Relaxed structures from a DFT study of As on Si's site next to a vacancy of Si in SiC (P63mc)

They can include metastable forms and reference structures, such as a clean host or a free molecule. Learned potentials proposed many of the starting structures, and made any amorphous part.

A periodic cell (AsC200Si198, charge -1, net moment 2 μB), relaxed in HSE06:
399
Lattice="15.3638 0 0 -7.6819 13.3055 0 0 0 20.1123" pbc="T T T"
Si 6.145 0 -0.001
Si 9.218 0 -0.001
Si 12.29 0 -0.001
Si 4.609 2.66 -0.002
Si 7.682 2.661 -0.001
Si 10.754 2.661 -0.001
Si 13.826 2.661 -0.002
Si 3.072 5.322 -0.002
Si 6.146 5.321 -0.001
Si 9.218 5.321 -0.001
Si 12.29 5.322 -0.002
Si 1.536 7.984 -0.002
Si -0.001 10.645 -0.002
Si 3.072 10.645 -0.001
C -0.001 0 1.883
C 3.073 0 1.882
C 6.146 0 1.885
C 9.218 0 1.886
C 12.29 0.001 1.885
C -1.537 2.662 1.884
C 1.536 2.662 1.882
C 4.61 2.662 1.884
C 7.682 2.661 1.886
C 10.754 2.661 1.886
C -3.073 5.321 1.884
C 0 5.322 1.884
C 3.073 5.322 1.884
C 6.145 5.321 1.884
C 9.218 5.321 1.885
C -4.609 7.983 1.882
C -1.536 7.983 1.882
C 1.536 7.983 1.884
C 4.608 7.983 1.883
C 7.681 7.983 1.882
C -6.146 10.644 1.88
C -3.073 10.644 1.882
C 0.001 10.645 1.884
C 3.072 10.645 1.884
C 6.144 10.644 1.882
Si 0 1.775 2.511
Si 3.073 1.775 2.511
Si 6.146 1.774 2.514
Si 9.218 1.774 2.515
Si 12.291 1.774 2.515
Si -1.537 4.435 2.514
Si 1.536 4.436 2.512
Si 4.609 4.436 2.513
Si 7.682 4.436 2.515
Si 10.754 4.436 2.515
Si -3.072 7.096 2.512
Si 0 7.097 2.513
Si 3.073 7.097 2.514
Si 6.145 7.096 2.512
Si 9.218 7.096 2.513
Si -4.61 9.757 2.511
Si -1.536 9.757 2.511
Si 1.536 9.758 2.514
Si 4.609 9.757 2.512
Si 7.682 9.757 2.511
Si -6.146 12.417 2.511
Si -3.073 12.418 2.513
Si 0 12.418 2.515
Si 3.073 12.418 2.515
Si 6.145 12.418 2.512
C 0 1.777 4.4
C 3.073 1.778 4.399
C 6.146 1.774 4.406
C 9.219 1.774 4.407
C 12.291 1.774 4.406
C -1.536 4.436 4.405
C 1.537 4.437 4.404
C 4.61 4.437 4.404
C 7.682 4.436 4.406
C 10.755 4.436 4.406
C -3.07 7.096 4.4
C 0.001 7.096 4.404
C 3.073 7.097 4.405
C 6.144 7.096 4.401
C 9.218 7.096 4.402
C -4.609 9.757 4.399
C -1.533 9.756 4.399
C 1.537 9.758 4.405
C 4.607 9.756 4.401
C 7.681 9.757 4.398
C -6.146 12.418 4.4
C -3.073 12.418 4.403
C 0 12.418 4.406
C 3.073 12.418 4.406
C 6.145 12.418 4.402
Si 0 0.001 5.02
Si 3.071 0.002 5.022
Si 9.219 -0.001 5.029
Si 12.293 -0.001 5.03
Si -1.536 2.662 5.027
Si 1.537 2.663 5.022
Si 4.609 2.663 5.025
Si 7.682 2.662 5.029
Si 10.755 2.662 5.029
Si -3.072 5.324 5.028
Si 0 5.323 5.027
Si 3.073 5.324 5.027
Si 6.146 5.325 5.028
Si 9.219 5.325 5.03
Si -4.606 7.984 5.023
Si -1.536 7.984 5.027
Si 1.537 7.984 5.028
Si 4.61 7.984 5.027
Si 7.68 7.984 5.024
Si -6.146 10.643 5.028
Si -3.071 10.64 5.024
Si -0.001 10.643 5.029
Si 3.074 10.643 5.029
Si 6.145 10.641 5.024
Si -1.537 13.303 5.028
C 0 0.004 6.897
C 3.068 0.008 6.9
C 9.219 0 6.914
C 12.293 -0.001 6.915
C -1.536 2.662 6.912
C 1.536 2.666 6.91
C 4.611 2.664 6.911
C 7.683 2.662 6.914
C 10.756 2.662 6.914
C -3.072 5.323 6.912
C 0.001 5.323 6.912
C 3.073 5.323 6.912
C 6.147 5.325 6.912
C 9.219 5.326 6.915
C -4.603 7.984 6.898
C -1.534 7.983 6.911
C 1.538 7.984 6.913
C 4.61 7.984 6.913
C 7.678 7.985 6.9
C -6.142 10.646 6.909
C -3.068 10.636 6.895
C 0.001 10.645 6.913
C 3.075 10.644 6.913
C 6.145 10.641 6.901
C -1.537 13.304 6.914
Si 1.532 0.885 7.514
Si 4.608 0.887 7.528
Si 7.682 0.886 7.542
Si 10.757 0.887 7.544
Si 13.832 0.885 7.543
Si -0.001 3.55 7.54
Si 3.074 3.55 7.539
Si 6.148 3.553 7.541
Si 9.22 3.552 7.544
Si 12.292 3.551 7.543
Si -1.536 6.212 7.542
Si 1.537 6.211 7.542
Si 4.611 6.212 7.543
Si 7.683 6.219 7.547
Si 10.756 6.218 7.546
Si -3.075 8.873 7.539
Si 0 8.871 7.543
Si 3.075 8.871 7.543
Si 6.15 8.873 7.542
Si 9.221 8.875 7.536
Si 1.538 11.529 7.544
Si 4.617 11.527 7.547
Si 7.689 11.528 7.537
Si -4.599 11.532 7.554
Si -1.543 11.525 7.551
C -4.472 11.572 9.346
C 1.52 0.901 9.421
C 4.637 0.928 9.432
C 7.686 0.891 9.434
C 10.758 0.888 9.435
C 13.827 0.902 9.435
C 0.002 3.549 9.433
C 3.074 3.553 9.434
C 6.151 3.555 9.433
C 9.221 3.551 9.435
C 12.293 3.55 9.434
C -1.533 6.21 9.434
C 1.537 6.209 9.434
C 4.607 6.209 9.435
C 7.674 6.204 9.438
C 10.766 6.204 9.436
C 9.216 8.678 9.365
C -3.065 8.872 9.429
C 0.005 8.869 9.434
C 3.072 8.868 9.435
C 6.14 8.866 9.435
C -1.507 11.523 9.441
C 1.545 11.531 9.435
C 4.601 11.526 9.438
C 7.518 11.621 9.367
Si -3.087 10.651 10.046
As -4.608 13.246 10.04
Si 9.223 -0.001 10.055
Si -1.538 2.666 10.058
Si 1.537 2.678 10.06
Si 4.618 2.689 10.062
Si 7.686 2.665 10.056
Si 10.757 2.663 10.055
Si -3.07 5.323 10.057
Si 0 5.326 10.055
Si 3.073 5.328 10.056
Si 6.146 5.326 10.058
Si 9.22 5.331 10.055
Si -4.601 7.997 10.067
Si -1.537 7.988 10.053
Si 1.537 7.984 10.056
Si 4.61 7.984 10.058
Si 7.676 7.993 10.073
Si 0.012 10.643 10.057
Si 3.074 10.643 10.058
Si 6.15 10.631 10.074
Si -1.519 13.292 10.056
Si 4.614 13.301 10.055
Si 7.672 13.296 10.073
C -0.001 0.002 11.949
C 6.144 -0.001 11.942
C 9.218 0 11.942
C 12.291 -0.001 11.943
C -1.536 2.663 11.944
C 1.536 2.66 11.942
C 4.608 2.663 11.945
C 7.681 2.661 11.942
C 10.755 2.662 11.942
C -3.071 5.323 11.944
C 0 5.322 11.942
C 3.072 5.322 11.943
C 6.142 5.321 11.945
C 9.218 5.324 11.943
C -4.608 7.983 11.947
C -1.537 7.983 11.941
C 1.536 7.982 11.943
C 4.606 7.981 11.945
C -3.076 10.643 11.939
C 0.002 10.642 11.945
C 3.07 10.642 11.945
C 7.674 7.979 11.952
C 6.138 10.639 11.952
C -4.613 13.298 11.97
C 9.198 10.633 12.069
Si -4.653 9.777 12.548
Si -0.002 1.768 12.574
Si 3.071 1.78 12.577
Si 6.146 1.772 12.57
Si 9.219 1.774 12.569
Si 12.292 1.773 12.569
Si -1.538 4.436 12.572
Si 1.535 4.437 12.572
Si 4.609 4.438 12.574
Si 7.683 4.438 12.569
Si 10.754 4.438 12.569
Si -3.079 7.102 12.57
Si -0.003 7.098 12.57
Si 3.072 7.097 12.572
Si 6.148 7.099 12.574
Si 9.217 7.105 12.568
Si -1.546 9.759 12.566
Si 1.535 9.757 12.573
Si 4.611 9.757 12.574
Si 7.707 9.771 12.564
Si -6.169 12.357 12.565
Si -3.064 12.398 12.578
Si 0.001 12.415 12.57
Si 3.074 12.416 12.569
Si 6.147 12.41 12.571
C -0.002 1.777 14.465
C 3.073 1.774 14.463
C 6.145 1.773 14.463
C 9.218 1.774 14.462
C 12.29 1.773 14.463
C -1.537 4.435 14.464
C 1.535 4.434 14.463
C 4.607 4.434 14.465
C 7.681 4.435 14.463
C 10.754 4.435 14.462
C -3.072 7.093 14.464
C -0.001 7.095 14.463
C 3.07 7.095 14.464
C 6.14 7.091 14.467
C 9.216 7.098 14.465
C -4.595 9.747 14.47
C 7.657 9.743 14.481
C -1.535 9.757 14.462
C 1.535 9.756 14.465
C 4.602 9.755 14.467
C -6.147 12.438 14.475
C -3.075 12.417 14.466
C -0.001 12.418 14.463
C 3.072 12.418 14.463
C 6.146 12.416 14.466
Si 9.214 10.639 15.049
Si 0.002 0 15.086
Si 9.218 -0.001 15.082
Si -1.538 2.661 15.083
Si 1.534 2.66 15.084
Si 4.609 2.66 15.084
Si 7.682 2.662 15.082
Si 10.754 2.662 15.082
Si -3.074 5.324 15.082
Si -0.002 5.322 15.083
Si 3.071 5.322 15.084
Si 6.144 5.322 15.084
Si 9.218 5.327 15.081
Si -4.608 7.988 15.082
Si -1.539 7.984 15.081
Si 1.535 7.983 15.083
Si 4.608 7.982 15.084
Si 7.676 7.985 15.087
Si -3.078 10.635 15.083
Si -0.003 10.642 15.082
Si 3.071 10.643 15.084
Si 6.144 10.637 15.087
Si -4.617 13.303 15.087
Si -1.539 13.303 15.083
Si 4.611 13.303 15.082
C 3.074 0.001 16.974
C 6.145 0 16.97
C 9.217 0 16.97
C 12.289 0 16.971
C 15.36 0.001 16.974
C 1.536 2.66 16.97
C 4.609 2.66 16.97
C 7.681 2.66 16.97
C 10.754 2.661 16.969
C 13.826 2.661 16.97
C -0.001 5.322 16.97
C 3.072 5.321 16.971
C 6.145 5.32 16.971
C 9.217 5.32 16.97
C 12.29 5.321 16.97
C -1.537 7.983 16.97
C 1.535 7.983 16.97
C 4.607 7.982 16.972
C 7.68 7.978 16.976
C 10.753 7.98 16.973
C -3.071 10.645 16.973
C -0.001 10.645 16.97
C 3.071 10.645 16.971
C 6.14 10.646 16.976
C 9.216 10.644 16.96
Si 1.535 0.884 17.597
Si 4.608 0.885 17.599
Si 7.681 0.886 17.597
Si 10.754 0.887 17.597
Si 13.826 0.886 17.599
Si -0.001 3.547 17.597
Si 3.072 3.547 17.598
Si 6.145 3.547 17.598
Si 9.218 3.548 17.597
Si 12.29 3.548 17.597
Si -1.538 6.209 17.597
Si 1.535 6.209 17.598
Si 4.609 6.209 17.598
Si 7.682 6.208 17.6
Si 10.753 6.21 17.598
Si -3.076 8.87 17.596
Si -0.002 8.87 17.597
Si 3.072 8.87 17.598
Si 6.146 8.87 17.598
Si 9.217 8.873 17.592
Si -4.614 11.528 17.592
Si -1.538 11.531 17.598
Si 1.535 11.531 17.598
Si 4.608 11.532 17.6
Si 7.683 11.528 17.593
C 1.536 0.887 19.49
C 4.61 0.887 19.491
C 7.682 0.887 19.49
C 10.753 0.887 19.49
C 13.825 0.887 19.491
C -0.001 3.548 19.489
C 3.073 3.548 19.49
C 6.145 3.547 19.49
C 9.218 3.547 19.49
C 12.29 3.548 19.49
C -1.537 6.209 19.489
C 1.536 6.209 19.49
C 4.609 6.208 19.49
C 7.681 6.207 19.492
C 10.754 6.208 19.491
C -3.073 8.87 19.489
C 0 8.87 19.489
C 3.072 8.87 19.49
C 6.144 8.87 19.491
C 9.218 8.87 19.488
C -4.61 11.531 19.488
C -1.536 11.532 19.491
C 1.535 11.532 19.49
C 4.607 11.532 19.492
C 7.681 11.531 19.488
Si 1.536 2.66 20.109
Si -0.001 5.322 20.11
Si -4.611 7.983 20.109
Si -1.537 7.983 20.109
Si 4.609 7.983 20.11
Si 7.682 7.983 20.109
Si -6.146 10.644 20.108
Si -3.074 10.644 20.109
Si 6.145 10.645 20.109
Si -4.61 13.304 20.109
Si 7.681 13.304 20.109

A periodic cell (AsC200Si198, charge -2, net moment 1 μB), relaxed in HSE06:
399
Lattice="15.3638 0 0 -7.6819 13.3055 0 0 0 20.1123" pbc="T T T"
Si 6.146 0 0.001
Si 9.218 0 0
Si 12.29 0 0
Si 4.61 2.66 -0.001
Si 7.682 2.66 0
Si 10.754 2.66 0
Si 13.826 2.66 -0.001
Si -0.001 5.321 -0.002
Si 3.073 5.321 -0.002
Si 6.146 5.321 -0.001
Si 9.218 5.321 0
Si 12.29 5.321 -0.001
Si 1.536 7.983 -0.001
Si 0 10.645 0
Si 3.072 10.645 -0.001
C -0.001 0 1.881
C 3.073 0 1.882
C 6.146 0 1.886
C 9.218 0 1.886
C 12.29 0 1.885
C -1.538 2.661 1.883
C 1.536 2.662 1.882
C 4.609 2.661 1.884
C 7.682 2.661 1.886
C 10.754 2.661 1.886
C -3.073 5.321 1.884
C -0.001 5.322 1.884
C 3.072 5.322 1.884
C 6.145 5.321 1.884
C 9.218 5.321 1.885
C -4.61 7.982 1.881
C -1.536 7.982 1.882
C 1.536 7.983 1.884
C 4.608 7.982 1.881
C 7.681 7.982 1.881
C -6.146 10.644 1.879
C -3.072 10.644 1.882
C 0.001 10.644 1.884
C 3.071 10.644 1.884
C 6.144 10.644 1.881
Si -0.001 1.774 2.513
Si 3.072 1.774 2.513
Si 6.145 1.773 2.517
Si 9.218 1.774 2.517
Si 12.291 1.773 2.517
Si -1.537 4.434 2.516
Si 1.536 4.435 2.514
Si 4.609 4.435 2.515
Si 7.682 4.435 2.517
Si 10.754 4.435 2.517
Si -3.073 7.096 2.513
Si -0.001 7.096 2.515
Si 3.073 7.096 2.514
Si 6.145 7.097 2.513
Si 9.218 7.097 2.514
Si -4.611 9.758 2.513
Si -1.536 9.757 2.513
Si 1.536 9.757 2.516
Si 4.608 9.757 2.513
Si 7.682 9.758 2.513
Si -6.146 12.417 2.513
Si -3.074 12.417 2.515
Si 0 12.418 2.517
Si 3.073 12.418 2.518
Si 6.145 12.417 2.515
C -0.001 1.777 4.398
C 3.072 1.777 4.4
C 6.145 1.773 4.407
C 9.218 1.774 4.408
C 12.291 1.773 4.407
C -1.537 4.435 4.405
C 1.536 4.436 4.404
C 4.609 4.436 4.405
C 7.681 4.435 4.407
C 10.754 4.435 4.407
C -3.071 7.095 4.4
C 0 7.095 4.404
C 3.071 7.095 4.404
C 6.142 7.095 4.4
C 9.218 7.096 4.402
C -4.61 9.758 4.396
C -1.534 9.756 4.399
C 1.536 9.757 4.405
C 4.605 9.755 4.398
C 7.681 9.757 4.395
C -6.146 12.418 4.397
C -3.073 12.418 4.403
C 0 12.418 4.407
C 3.073 12.418 4.407
C 6.144 12.417 4.401
Si 0 -0.001 5.027
Si 3.068 0 5.027
Si -1.536 2.66 5.032
Si 1.534 2.661 5.026
Si 4.607 2.661 5.028
Si 7.681 2.662 5.031
Si 10.756 2.661 5.032
Si -3.073 5.324 5.03
Si -0.001 5.322 5.029
Si 3.072 5.323 5.029
Si 6.145 5.325 5.03
Si 9.218 5.326 5.032
Si -4.608 7.986 5.025
Si -1.537 7.984 5.029
Si 1.536 7.983 5.029
Si 4.608 7.985 5.029
Si 7.678 7.987 5.025
Si -3.074 10.639 5.028
Si -0.002 10.642 5.032
Si 3.074 10.642 5.032
Si 6.145 10.639 5.03
Si 9.216 10.645 5.037
Si -1.539 13.302 5.032
Si 1.537 13.304 5.032
Si 4.613 13.302 5.036
C 0.002 0.005 6.892
C 3.067 0.006 6.9
C 9.219 0 6.916
C 1.535 2.665 6.91
C 4.61 2.663 6.912
C 7.682 2.662 6.915
C 10.755 2.661 6.915
C 13.826 2.66 6.914
C -3.074 5.324 6.913
C -0.001 5.322 6.913
C 3.072 5.322 6.913
C 6.145 5.325 6.913
C 9.218 5.326 6.916
C -4.605 7.985 6.898
C -1.535 7.982 6.912
C 1.536 7.983 6.913
C 4.606 7.981 6.911
C 7.675 7.985 6.897
C -3.069 10.635 6.896
C -0.001 10.644 6.914
C 3.073 10.644 6.913
C 6.14 10.634 6.893
C -6.149 10.651 6.904
C -1.538 13.303 6.917
C 4.612 13.302 6.917
Si 1.527 0.878 7.516
Si 4.603 0.882 7.533
Si 7.681 0.886 7.544
Si 10.76 0.884 7.547
Si -0.003 3.547 7.542
Si 3.071 3.548 7.541
Si 6.145 3.553 7.542
Si 9.219 3.553 7.546
Si 12.293 3.55 7.545
Si -1.538 6.211 7.543
Si 1.535 6.21 7.543
Si 4.609 6.212 7.544
Si 7.682 6.223 7.548
Si 10.754 6.222 7.548
Si -3.078 8.874 7.54
Si -0.001 8.871 7.544
Si 3.074 8.872 7.544
Si 6.148 8.877 7.542
Si 9.215 8.887 7.533
Si 1.538 11.528 7.547
Si 13.837 0.877 7.555
Si -4.609 11.525 7.56
Si -1.547 11.523 7.556
Si 4.623 11.523 7.559
Si 7.67 11.531 7.589
C -4.448 11.572 9.345
C 1.513 0.895 9.419
C 4.634 0.927 9.435
C 7.684 0.892 9.435
C 10.754 0.89 9.436
C 13.821 0.918 9.441
C 0 3.55 9.434
C 3.071 3.551 9.435
C 6.149 3.556 9.434
C 9.219 3.554 9.436
C 12.288 3.558 9.435
C -1.533 6.21 9.435
C 1.535 6.208 9.435
C 4.604 6.209 9.435
C 7.671 6.208 9.438
C 10.764 6.21 9.438
C 9.215 8.673 9.357
C -3.063 8.873 9.43
C 0.004 8.868 9.435
C 3.067 8.868 9.435
C 6.133 8.871 9.43
C -1.5 11.521 9.445
C 1.537 11.531 9.436
C 4.576 11.52 9.444
C 7.529 11.604 9.359
Si -3.081 10.655 10.049
Si 6.179 10.669 10.038
As -4.618 13.237 10.039
Si 7.657 13.238 10.041
Si 4.617 13.297 10.049
Si 1.533 2.666 10.057
Si 4.616 2.687 10.061
Si 7.684 2.666 10.055
Si 10.756 2.664 10.054
Si 13.821 2.665 10.057
Si -3.073 5.327 10.057
Si -0.001 5.323 10.055
Si 3.072 5.326 10.055
Si 6.145 5.329 10.057
Si 9.218 5.337 10.054
Si -4.603 8.007 10.069
Si -1.538 7.988 10.054
Si 1.537 7.983 10.056
Si 4.612 7.991 10.054
Si 7.669 8.006 10.066
Si 0.012 10.644 10.058
Si 3.068 10.646 10.057
Si -1.522 13.292 10.056
Si 1.541 13.304 10.054
C 6.146 -0.001 11.944
C 9.219 0 11.942
C 12.292 -0.001 11.942
C -1.536 2.664 11.945
C 1.536 2.658 11.941
C 4.608 2.664 11.946
C 7.682 2.663 11.943
C 10.755 2.663 11.942
C -3.07 5.324 11.945
C 0 5.321 11.943
C 3.071 5.322 11.943
C 6.143 5.323 11.945
C 9.218 5.326 11.943
C -4.604 7.985 11.95
C -1.535 7.982 11.943
C 1.536 7.981 11.944
C 4.607 7.983 11.943
C 7.677 7.984 11.948
C -3.068 10.642 11.944
C 0.005 10.641 11.947
C 3.069 10.641 11.947
C 6.143 10.642 11.941
C 7.682 13.302 11.94
C -4.61 13.298 11.971
C 9.22 10.63 12.106
Si -0.003 1.756 12.563
Si 3.07 1.777 12.574
Si 6.146 1.773 12.569
Si 9.22 1.774 12.567
Si 12.293 1.77 12.566
Si -1.538 4.434 12.571
Si 1.535 4.433 12.569
Si 4.61 4.439 12.572
Si 7.683 4.441 12.567
Si 10.754 4.439 12.567
Si -3.079 7.103 12.57
Si -0.002 7.097 12.569
Si 3.075 7.099 12.569
Si 6.151 7.105 12.57
Si 9.217 7.111 12.565
Si -4.648 9.781 12.56
Si -1.543 9.76 12.567
Si 1.539 9.757 12.573
Si 4.622 9.764 12.564
Si 7.717 9.782 12.554
Si -6.168 12.351 12.562
Si -3.065 12.397 12.578
Si 0.002 12.415 12.569
Si 3.078 12.416 12.566
Si 6.154 12.407 12.561
C -0.002 1.777 14.462
C 3.075 1.775 14.463
C 6.146 1.773 14.463
C 9.218 1.774 14.462
C 12.29 1.773 14.462
C -1.536 4.435 14.465
C 1.536 4.434 14.463
C 4.609 4.434 14.465
C 7.682 4.435 14.463
C 10.754 4.435 14.463
C -3.069 7.092 14.466
C 0.001 7.094 14.464
C 3.072 7.094 14.464
C 6.141 7.091 14.465
C 9.218 7.099 14.465
C -4.581 9.741 14.483
C 7.655 9.742 14.48
C -1.53 9.756 14.465
C 1.537 9.755 14.467
C 4.603 9.756 14.464
C -6.146 12.445 14.479
C -3.074 12.417 14.469
C 0 12.418 14.464
C 3.072 12.418 14.463
C 6.147 12.416 14.465
Si 9.218 10.639 15.031
Si 0.004 0 15.083
Si -1.536 2.659 15.079
Si 1.533 2.658 15.08
Si 4.609 2.66 15.082
Si 7.682 2.662 15.081
Si 10.756 2.661 15.08
Si -3.072 5.323 15.081
Si -0.001 5.321 15.081
Si 3.072 5.322 15.082
Si 6.145 5.324 15.082
Si 9.219 5.329 15.08
Si -4.604 7.988 15.085
Si -1.537 7.983 15.081
Si 1.536 7.982 15.082
Si 4.61 7.985 15.08
Si 7.676 7.989 15.084
Si -3.074 10.634 15.088
Si 0 10.642 15.082
Si 3.075 10.642 15.08
Si 6.147 10.637 15.083
Si -4.617 13.304 15.087
Si -1.539 13.303 15.083
Si 1.538 13.304 15.08
Si 4.614 13.301 15.079
C 3.077 0.001 16.976
C 6.147 0 16.971
C 9.218 0 16.97
C 12.289 0 16.97
C 15.36 0.001 16.975
C 1.536 2.66 16.969
C 4.61 2.66 16.97
C 7.682 2.66 16.97
C 10.754 2.66 16.969
C 13.826 2.66 16.97
C 0 5.321 16.97
C 3.072 5.321 16.97
C 6.146 5.32 16.971
C 9.218 5.32 16.97
C 12.29 5.32 16.971
C -1.536 7.983 16.971
C 1.536 7.982 16.971
C 4.609 7.982 16.97
C 7.681 7.977 16.976
C 10.755 7.977 16.977
C -6.146 10.643 16.954
C -3.068 10.646 16.978
C 0.001 10.645 16.971
C 3.072 10.645 16.971
C 6.14 10.646 16.976
Si 1.535 0.883 17.596
Si 4.609 0.885 17.599
Si 7.682 0.887 17.597
Si 10.755 0.886 17.596
Si 13.827 0.885 17.598
Si -0.001 3.546 17.596
Si 3.072 3.546 17.596
Si 6.145 3.548 17.597
Si 9.218 3.548 17.596
Si 12.291 3.547 17.597
Si -1.538 6.209 17.596
Si 1.536 6.209 17.597
Si 4.61 6.209 17.596
Si 7.683 6.209 17.599
Si 10.753 6.209 17.599
Si -3.075 8.87 17.597
Si -0.001 8.87 17.597
Si 3.073 8.871 17.596
Si 6.147 8.871 17.596
Si 9.218 8.874 17.59
Si -4.614 11.527 17.59
Si -1.537 11.531 17.6
Si 1.537 11.531 17.597
Si 4.61 11.532 17.599
Si 7.685 11.528 17.589
C 1.536 0.887 19.49
C 4.611 0.887 19.492
C 7.682 0.887 19.491
C 10.754 0.887 19.49
C 13.825 0.887 19.491
C -0.001 3.547 19.489
C 3.073 3.547 19.489
C 6.146 3.547 19.49
C 9.218 3.547 19.49
C 12.29 3.547 19.49
C -1.537 6.208 19.49
C 1.536 6.208 19.49
C 4.609 6.208 19.489
C 7.682 6.206 19.492
C 10.754 6.206 19.492
C -3.072 8.869 19.49
C 0 8.87 19.49
C 3.072 8.87 19.49
C 6.144 8.869 19.49
C 9.218 8.87 19.487
C -4.61 11.531 19.487
C -1.535 11.532 19.492
C 1.536 11.532 19.49
C 4.607 11.532 19.491
C 7.682 11.531 19.486
Si 1.536 2.66 20.11
Si -1.537 7.983 20.11
Si 4.609 7.983 20.11
Si 7.682 7.983 20.109
Si 10.753 7.983 20.109
Si -6.146 10.644 20.108
Si -3.074 10.645 20.109
Si 6.146 10.645 20.109
Si -4.61 13.303 20.109
Si 7.681 13.303 20.109
